Computed values

rev-vdW-DF2 gives NbCl5 adsorbate on a clean NiAl(110) substrate (coverage 1.08 per nm², intact) (remark: the same calculation in r2SCAN+rVV10 missed its lab check) an adsorption energy, negative when adsorption is favourable of -1.99 eV. rev-vdW-DF2 predicts that Cl-precovered Mo(110) (5.3 Cl per nm²) with adsorbed SiH4 (1.12 nm² cell) (remark: this method missed its lab check on clean surfaces; the layer rearranges into a higher form than its reference, and a lower one may exist; it may split as it lands) has a surface binding energy of the adsorbate, E_b (negative if bound) of -1.66 eV.